According to BLYP, a sheet of PbPTe3 has a mean in-plane stiffness (2D Young's modulus) of 13.92 N/m.
At the GGA-PBEsol level, a two-dimensional crystal of HgZnBr$_4$ shows a mean in-plane stiffness (2D Young's modulus) of 20.17 N/m.